At the r2SCAN+rVV10 level, the etch step (*Si)2GeCl2 + HCl(g) → (*Si)GeCl3 + *SiH (HCl breaking the Ge-Si back bond; once the site has reacted with 1 Cl2; Ge in place of the reacting Si atom) on Si(100)-(2×1) passivated with one Cl per dimer atom (two per dimer) (1.18 nm² cell) (remark: includes the strain of a crowded layer) shows a d_Ge-Cl (new bond, product) of 2.16 Å and a d_Si-H (new bond, product) of 1.48 Å.
According to r2SCAN+rVV10, the etch step (*Ge)2(*GeCl)GeCl + HCl(g) → (*Ge)2GeCl2 + *GeHCl (HCl breaking the Ge-Ge dimer bond) on Ge(100)-(2×1), with one Cl on each dimer atom (1.28 nm² cell) has a d_Ge-Cl (new bond, product) of 2.16 Å and a d_Ge-H (new bond, product) of 1.55 Å.